Computed values

Calculations on the gas-phase reaction MoCl5 + Si(NH2)3 → MoCl4 + SiCl(NH2)3 (second reactant: a molecular model of a K centre, which is a threefold Si with an unpaired electron; surface modeled: silicon nitride) with ωB97X-D3(BJ) yield a Hirshfeld charge on the Mo in the first product of 0.61 e, a Si-Cl distance (new bond in the second product) of 2.07 Å, a Si-Cl Mayer bond order (new bond in the second product) of 1.10 and a Hirshfeld charge on the Si in the second product of 0.44 e.

Calculations on the gas-phase abstraction pathway from MoOCl3 + H to MoOCl2 + HCl with ωB97X-D3(BJ) yield a Hirshfeld charge on the Mo in the first product of 0.73 e, a H-Cl distance (new bond in the second product) of 1.28 Å and a H-Cl Mayer bond order (new bond in the second product) of 0.99.

With ωB97X-D3(BJ), we obtain for the gas-phase abstraction MoOF4 + CH3 → MoOF3 + CH3F a Hirshfeld charge on the Mo in the first product of 1.05 e, a C-F distance (new bond in the second product) of 1.39 Å, a C-F Mayer bond order (new bond in the second product) of 0.86 and a Hirshfeld charge on the C in the second product of -0.01 e.

With ωB97X-D3(BJ), we obtain for the gas-phase abstraction MoH2Cp2 + O → MoHCp2 + OH a Hirshfeld charge on the Mo in the first product of 0.36 e, a O-H distance (new bond in the second product) of 0.98 Å, a O-H Mayer bond order (new bond in the second product) of 0.99 and a Hirshfeld charge on the O in the second product of -0.17 e.